Simulation summary

Crystal; Symmetry; System; Theory; Remark; Result
Y5ScAl4; P4/mmm; (110) surface, 5.0 Å film; DFT-HSE06; doubtful; D(E) averaged from about 0.2 eV below to about 0.2 eV above E_F 0.646 states/eV per atom
Ta4Ir5Zn; P4/mmm; -; DFT-PBEsol; -; "D(E) averaged from about 0.2 eV below to about 0.2 eV above E_F 0.712 states/eV per atom; G_Hill 109.8 GPa; Hill Young's modulus E_H 291.4 GPa; elastic stiffness c11 421.7 GPa; elastic stiffness c12 199.5 GPa; elastic stiffness c13 217.6 GPa"